[harmonic transition-state theory on RPBE//rev-vdW-DF2] N(CH3)3 loss from AlH3(N(CH3)3)* to give AlH3* + N(CH3)3* on platinum (111) (remark: the path may rise further; it probably has a faster way to split; only an estimate, as no saddle converged; further bonds break past the saddle): common logarithm of the rate constant of the back reaction in s⁻¹ per site, at 300 °C and unit coverages = -7.5, log10 of the reaction probability per incident gas molecule at 300 °C = -9.6
[harmonic transition-state theory on rev-vdW-DF2] elementary step Si3H8(ads) → SiH3SiHSiH3(ads) + H(ads) on NiSi(111) terminated by both Ni and Si, at a 1-dimethylamino-2-propoxide precoverage of 1.9 nm⁻², 1.54 nm² cell, dmap: 1-dimethylamino-2-propoxide (remark: this method missed its lab check on clean surfaces' barriers; the layer rearranges into a lower form than its reference; the layer has a lower arrangement that the search missed): common logarithm of the rate constant of the back reaction in s⁻¹ per site, at 300 °C and unit coverages = 3.5
[harmonic transition-state theory on rev-vdW-DF2] the reaction NbCp2* + H* → Nb(Cp)* + CpH* on Si-terminated NbSi2(10-12) (remark: this method missed its lab check on barriers; a lower path, on which other bonds change too, may exist; the barrier may be far too high, as the path may not begin at the reactant's lowest pose; the path's real top is probably higher; only an estimate, as no saddle converged): common logarithm of the rate constant of the back reaction in s⁻¹ per site, at 300 °C and unit coverages = -8.9
[harmonic transition-state theory on r2SCAN+rVV10//rev-vdW-DF2] surface reaction SiBr3N(CH3)2(a) → SiBr2N(CH3)2(a) + Br(a) on the Si termination of HfSi(210) (unit cell axes b < c < a) (remark: the same calculation in rev-vdW-DF2 missed its lab check on barriers; a bond is so stretched that an adsorbate may be little more than its pieces; the saddle is mainly another motion than the bond's breaking): common logarithm of the rate constant of the back reaction in s⁻¹ per site, at 300 °C and unit coverages = -4.0
[harmonic transition-state theory on RPBE//rev-vdW-DF2] AlH(CH3)2* dissociation into Al(CH3)2* and H* on Al-terminated RuAl(100) with 16.7 preadsorbed O atoms per nm², simulation cell of 1.07 nm² in the surface plane (remark: the surface itself rearranges; the layer rearranges into a lower form than its reference; an adsorbed state may be short-lived; the layer has a lower arrangement that the search missed; only an estimate, as no saddle converged; may be too fast, as any rise to the separated fragments isn't counted): common logarithm of the rate constant of the back reaction in s⁻¹ per site, at 300 °C and unit coverages = -2.8
[harmonic transition-state theory on RPBE//rev-vdW-DF2] Al(CH3CH(CH2)CH3)3(a) + ZrCl4(a) → Al(CH3CH(CH2)CH3)3Cl(a) + ZrCl3(a) on Al-terminated D023-ZrAl3 (110) (remark: a reactant or product has no intact minimum): common logarithm of the rate constant of the back reaction in s⁻¹ per site, at 300 °C and unit coverages = 2.7
[harmonic transition-state theory on rev-vdW-DF2] reaction TaCp2* → Ta(cyclo[CCHCHCHCH])(Cp)* + H* on N-terminated ε-TaN(10-11) (remark: this method missed its lab check on barriers; an adsorbate's ring lies on the surface, and has nearly left its metal; the barrier may be too low, as DFT didn't follow the whole path; the barrier may be far too high, as the path may not begin at the reactant's lowest pose): common logarithm of the rate constant of the back reaction in s⁻¹ per site, at 300 °C and unit coverages = -2.0
[harmonic transition-state theory on rev-vdW-DF2] reaction MoH2Cp2* + O* → MoH2(Cp)* + cyclo[CH(O)CHCHCHCH]* on Mo(111) (remark: this method missed its lab check on barriers; the barrier may be far too high, as the path may not begin at the reactant's lowest pose; DFT didn't follow the whole path): common logarithm of the rate constant of the back reaction in s⁻¹ per site, at 300 °C and unit coverages = 2.5
[harmonic transition-state theory on r2SCAN+rVV10//rev-vdW-DF2] the reaction Rh(chd)* → Rh(cyclo[CH2CHCHCHCHCH])* + H* on Rh(211), chd: 1,3-cyclohexadiene (remark: the same calculation in rev-vdW-DF2 missed its lab check on barriers; an adsorbate's ring lies on the surface, and has nearly left its metal; the slab's lower magnetic state isn't used): common logarithm of the rate constant of the back reaction in s⁻¹ per site, at 300 °C and unit coverages = 5.7
[harmonic transition-state theory on RPBE//rev-vdW-DF2] dissociation of adsorbed SiH3CH3 into adsorbed CH3 and SiH3 on the Co/Si-terminated CoSi(100) surface bearing 3.4 CH2CHCH2 per nm², simulation cell of 1.17 nm² in the surface plane (remark: the layer rearranges into a higher form than its reference, and a lower one may exist): common logarithm of the rate constant of the back reaction in s⁻¹ per site, at 300 °C and unit coverages = 4.6, log10(reaction probability per collision from the gas) at 300 °C, site blocking by the layer ignored = -22.5
[harmonic transition-state theory on optB88-vdW//rev-vdW-DF2] reaction Co(iPr-amd)2* + H* → Co(iPr-amd)* + HiPr-amd* on Co(0001), HiPr-amd: N,N'-diisopropylacetamidine, iPr-amd: N,N'-diisopropylacetamidinate (remark: the same calculation in rev-vdW-DF2 missed its lab check on barriers; DFT didn't follow the whole path): common logarithm of the rate constant of the back reaction in s⁻¹ per site, at 300 °C and unit coverages = 7.2
[harmonic transition-state theory on rev-vdW-DF2] Co(CO)3(NO)* → Co(CO)3* + NO* on Co/Si-terminated CoSi2(110) (remark: this method missed its lab check on barriers; the saddle has no imaginary mode on a rigid slab; it probably has a faster way to split): common logarithm of the rate constant of the back reaction in s⁻¹ per site, at 300 °C and unit coverages = 8.0, log10 of the reaction probability per incident gas molecule at 300 °C = 0.0
[harmonic transition-state theory on RPBE//rev-vdW-DF2] reaction Hf(MeCp)2N* → Hf(MeCp)2* + N* on Hf/N-terminated HfN(100) (remark: the barrier may be far too high, as the path may not begin at the reactant's lowest pose): common logarithm of the rate constant of the back reaction in s⁻¹ per site, at 300 °C and unit coverages = 8.1
[harmonic transition-state theory on optB88-vdW//rev-vdW-DF2] reaction Ru(EtCp)2* + O* → Ru(cyclo[C(CH2CH2)CHCHCHCH])(EtCp)* + OH* on Ru(10-11) (remark: the same calculation in rev-vdW-DF2 missed its lab check on barriers; an adsorbate's ring lies on the surface, and has nearly left its metal): common logarithm of the rate constant of the back reaction in s⁻¹ per site, at 300 °C and unit coverages = -16.7
[harmonic transition-state theory on r2SCAN+rVV10//rev-vdW-DF2] fluorine transfer to the surface (SiF4* → SiF3* + F*) on tetragonal WSi2(112) with Si termination and an initial F adatom density of 9.6 nm⁻², simulation cell of 1.24 nm² in the surface plane (remark: the same calculation in rev-vdW-DF2 missed its lab check on clean surfaces' barriers; the surface itself rearranges; the layer rearranges into a higher form than its reference, and a lower one may exist; an adsorbed state may be short-lived; may include a further rebuilding of the surface): common logarithm of the rate constant of the back reaction in s⁻¹ per site, at 300 °C and unit coverages = 0.2
[harmonic transition-state theory on r2SCAN+rVV10//rev-vdW-DF2] reaction Ni(CH2CHCH2)(Cp)* → Ni(cyclo[CCHCHCHCH])(CH2CHCH2)* + H* on Al/Ni-terminated NiAl(110) (remark: the same calculation in rev-vdW-DF2 missed its lab check on barriers; an adsorbate's ring lies on the surface, and has nearly left its metal): common logarithm of the rate constant of the back reaction in s⁻¹ per site, at 300 °C and unit coverages = -2.3
[harmonic transition-state theory on RPBE//rev-vdW-DF2] SiF2I2* → SiF2I* + I* on the Si/Ti-terminated C54-TiSi2(131) surface (lattice parameters a < b < c) (remark: it probably has a faster way to split; no saddle, as the path falls straight to the products; a reactant or product has no intact minimum): common logarithm of the rate constant of the back reaction in s⁻¹ per site, at 300 °C and unit coverages = 0.6
[harmonic transition-state theory on optB88-vdW//rev-vdW-DF2] reaction HI* → H* + I* on Al/Rh-terminated RhAl(110) precovered with 4.9 I per nm², simulation cell of 1.01 nm² in the surface plane (remark: the same calculation in rev-vdW-DF2 missed its lab check on clean surfaces' barriers; a lower path, on which other bonds change too, may exist): common logarithm of the rate constant of the back reaction in s⁻¹ per site, at 300 °C and unit coverages = 1.2, log10(reaction probability per collision from the gas) at 300 °C, site blocking by the layer ignored = -2.3
[harmonic transition-state theory on r2SCAN+rVV10//rev-vdW-DF2] the reaction SiH4* + Cl* → SiH3* + HCl* on Ni-terminated δ-Ni2Si(100) (axes b < a < c) precovered with 5.7 Cl per nm², 1.05 nm² cell (remark: the same calculation in rev-vdW-DF2 missed its lab check on clean surfaces' barriers; an adsorbed state may be short-lived; the barrier may be too high, as the path starts above the reactants' lowest state): common logarithm of the rate constant of the back reaction in s⁻¹ per site, at 300 °C and unit coverages = 1.3
[harmonic transition-state theory on RPBE//rev-vdW-DF2] reaction AlCpI* → Al(Cp)* + I* on Al/Cu-terminated η2-CuAl(001) (axes b < c < a): common logarithm of the rate constant of the back reaction in s⁻¹ per site, at 300 °C and unit coverages = 4.3
[harmonic transition-state theory on optB88-vdW//rev-vdW-DF2] CH3CHCH2NCH3(ads) → CH3CHCHNCH3(ads) + H(ads) on Al/Cu-terminated θ-CuAl2(101) (remark: the same calculation in rev-vdW-DF2 missed its lab check on barriers): common logarithm of the rate constant of the back reaction in s⁻¹ per site, at 300 °C and unit coverages = 4.3
[harmonic transition-state theory on RPBE//rev-vdW-DF2] *CO2 → *CO + *O on Ir(211) predosed with oxygen to 5.5 atoms nm⁻², simulation cell of 1.09 nm² in the surface plane: common logarithm of the rate constant of the back reaction in s⁻¹ per site, at 300 °C and unit coverages = 0.3, log10(reaction probability per collision from the gas) at 300 °C, site blocking by the layer ignored = -16.5
[harmonic transition-state theory on rev-vdW-DF2] reaction SiH2Cl2* → SiH2Cl* + Cl* on Ru/Si-terminated CsCl-type RuSi(110) precovered with 7.2 Cl per nm², simulation cell of 0.97 nm² in the surface plane (remark: this method missed its lab check on clean surfaces' barriers; the saddle has no imaginary mode on a rigid slab; the surface itself rearranges; the layer rearranges into a higher form than its reference, and a lower one may exist; the saddle is mainly another motion than the bond's breaking): common logarithm of the rate constant of the back reaction in s⁻¹ per site, at 300 °C and unit coverages = 8.1, log10(reaction probability per collision from the gas) at 300 °C, site blocking by the layer ignored = -6.4
[harmonic transition-state theory on rev-vdW-DF2] reaction Pt(CH3)2(Cp)* → Pt(CH3)(Cp)* + CH3* on Si-terminated PtSi(011) (axes b < a < c) (remark: this method missed its lab check on barriers; the surface itself rearranges): common logarithm of the rate constant of the back reaction in s⁻¹ per site, at 300 °C and unit coverages = -1.8
[harmonic transition-state theory on optB88-vdW//rev-vdW-DF2] reaction Si3H8* → SiH3SiH2* + SiH3* on Si-terminated TaSi2(10-12) precovered with 3.9 N(CH3)2 per nm², simulation cell of 1.53 nm² in the surface plane (remark: the same calculation in rev-vdW-DF2 missed its lab check on clean surfaces' barriers; the surface itself rearranges; an adsorbed state may be short-lived; the layer rearranges into a higher form than its reference, and a lower one may exist; only an estimate, as no saddle converged): common logarithm of the rate constant of the back reaction in s⁻¹ per site, at 300 °C and unit coverages = -5.0
[harmonic transition-state theory on RPBE//rev-vdW-DF2] the reaction AlH(CH3)2* → AlH(CH3)* + CH3* on Al-terminated γ-TiAl(110) precovered with 3.7 CH3CH(CH3)O per nm², 1.37 nm² cell (remark: the layer rearranges into a higher form than its reference, and a lower one may exist; the search may have missed a lower arrangement of the layer; the barrier may be far too high, as the top wasn't joined to the reactant; no saddle, as the path falls straight to the products; further bonds break past the saddle): common logarithm of the rate constant of the back reaction in s⁻¹ per site, at 300 °C and unit coverages = 0.1
[harmonic transition-state theory on rev-vdW-DF2] dissociation of adsorbed SiH2I2 into adsorbed SiHI2 and H on Br-covered, Si-terminated tetragonal MoSi2(112) (6.5 Br nm⁻²), simulation cell of 1.24 nm² in the surface plane (remark: this method missed its lab check on clean surfaces' barriers; the surface itself rearranges; the layer rearranges into a higher form than its reference, and a lower one may exist; the layer has a lower arrangement that the search missed): common logarithm of the rate constant of the back reaction in s⁻¹ per site, at 300 °C and unit coverages = 0.3